First-principles data

| compound | symmetry | case | theory | remark | result |
|---|---|---|---|---|---|
| ZnMgTe2 | P-4m2, no. 115 | - | r2SCAN+rVV10 | - | formation energy -0.8 eV atom⁻¹ |
| Nb3TaLi4O12 | R3, no. 146 | - | r²SCAN | - | highest longitudinal piezoelectric constant e 4.77 C/m²; maximum longitudinal piezoelectric strain constant 36.7 pC/N; highest shear-mode piezoelectric charge coefficient 73.2 pC/N; unsigned hydrostatic piezo coefficient d_h 6.2 pC/N; maximum g_33 over all directions 66.9 mV m/N; maximum piezoelectric coupling k² for the thickness mode 26.1 % |
| 1T-PtS2 | P-3m1 | - | r2SCAN with spin–orbit coupling | The undoped crystal's own electrons and holes change the coefficient by 10 μV/K or more up to 10¹⁸ per cm³ at 600 K and up to 10¹⁹ at 900 K, and the second set's often at heavier doping and lower temperature too. Those values, of which some even have their sign reversed, hang on the gap, and on giving electrons and holes the same relaxation time. r2SCAN usually makes a gap too narrow. HSE06 gives these bands a gap of 1.29 eV | relaxation-time-normalized electrical conductivity of the undoped crystal at 600 K 0.0068 ×10¹⁸ per Ω m s; relaxation-time-normalized electrical conductivity of the undoped crystal at 900 K 0.20 ×10¹⁸ per Ω m s |
| Rb2Co(H2P2O7)2·2H2O | P-1 | - | r2SCAN+U | - | Rb-projected mean phonon frequency 70 1/cm; Co-projected mean phonon frequency 201 1/cm; H-projected mean phonon frequency 1629 1/cm; P-projected mean phonon frequency 633 1/cm; O-projected mean phonon frequency 495 1/cm |
| ReFeSr2O6 | C2/m, no. 12 | - | r2SCAN+U | has imaginary modes; without LO-TO splitting | maximum zone-center phonon frequency (no LO-TO splitting) 729 1/cm |
| Heusler AlPt2Sc | - | - | r²SCAN | has imaginary modes; without LO-TO splitting | maximum zone-center phonon frequency (no LO-TO splitting) 281 1/cm |
| SnRhY | P-62m, no. 189 | - | PBEsol with spin–orbit coupling | - | ρ_a(300 K) 81 μΩ·cm; resistivity ρ_c at T = 300 K 45 μΩ·cm |
| elpasolite Rb2NaAlF6 | Fm-3m | at 300 K | r²SCAN | - | frequency at 50% cumulative lattice thermal conductivity for 100 nm grains 65 1/cm; frequency at 90% cumulative lattice thermal conductivity for 100 nm grains 154 1/cm |
| CrLiGe2O6 | C2/c, no. 15 | - | r2SCAN+U | - | E_hull 43 meV per atom; crystallographic density D_x 4.47 g/cm3 |
| In2GeSe | I-42d | holes | HSE06 with spin–orbit coupling | - | thermoelectric power at 600 K and a carrier density of 1e+18 cm⁻³ 458 uV/K; thermoelectric power at 600 K and a carrier density of 1e+19 cm⁻³ 456 uV/K; thermoelectric power at 600 K and a carrier density of 1e+20 cm⁻³ 268 uV/K; thermoelectric power at 600 K and a carrier density of 1e+21 cm⁻³ 108 uV/K |
| NiFeTi2Sb2 | R3m, no. 160 | - | r²SCAN | - | high-frequency dielectric constant 20.4; lattice contribution to the permittivity ε_latt 11.0; refractive index 4.51; birefringence magnitude 0.035; below-bandgap Fresnel reflectance 0.406; electronic contribution to the polarizability 21.0 Å³ per formula unit |
| K2ScSi4O10F | I4/m | holes | HSE06 with spin–orbit coupling | - | thermoelectric power at 900 K and a carrier density of 1e+18 cm⁻³ 767 uV/K; thermoelectric power at 900 K and a carrier density of 1e+19 cm⁻³ 569 uV/K; thermoelectric power at 900 K and a carrier density of 1e+20 cm⁻³ 370 uV/K; thermoelectric power at 900 K and a carrier density of 1e+21 cm⁻³ 169 uV/K |